Computed values

| compound | space group | system | method | remark | result |
|---|---|---|---|---|---|
| TiTaCo2Al4 | P4mm | neutral Ti vacancy, 32-atom cell, from the pure elements | hybrid DFT (HSE06) | doubtful: it includes the strain energy of another functional's geometry | E_form 3.14 eV |
| orthorhombic ordered CaMgSi0.5Ge0.5 | Imma, #74 | - | mBJ | - | calculated Eg 0.27 eV |
| (001) orthorhombic Ti6Ru5Ir surface | Immm, #71 | 19.4 Å thick | MS-PBEl | - | calculated Eg 0.00 eV |
| trigonal Ag6Mo2O7F3Cl | P3m1, #156 | neutral missing oxygen atom (V_O) (site 1 of 3), supercell size: 38 atoms | hybrid DFT (HSE06) | - | calculated largest Eg near the Fermi energy 2.858 eV; calculated HOMO-LUMO energy gap ΔEHL 2.858 eV |
| (100) tetragonal Ru5Pt4 surface | I4/mmm, #139 | 8.1 Å thick | HISS | - | calculated Eg 0.00 eV |
| rhombohedral AgInSeTe | R3m, #160 | tellurium-site bromine (Br_Te), 1 of 7 replaced | DFT (PBEsol) | - | lattice parameter a 4.442 Å; c-axis length 21.46 Å; ⟨dNN⟩ (dopant site, 4-fold coordination) 2.752 Å; relative change in mean atomic volume 0.409 % |
| ferroelectric LiTaO3 | R3c | Ba substituting for Ta, 1 in 8 | hybrid DFT (HSE06) | - | calculated HOMO-LUMO energy gap ΔEHL 2.434 eV; net μ_spin per cell 3 μ_B; maximum local spin moment 0.605 μ_B |
| hexagonal Y6PtIn2 | P-62m, #189 | indium-site aluminum (Al_In), 1 of 6 replaced | DFT (PBEsol) | - | ΔE_sub 0.44 eV |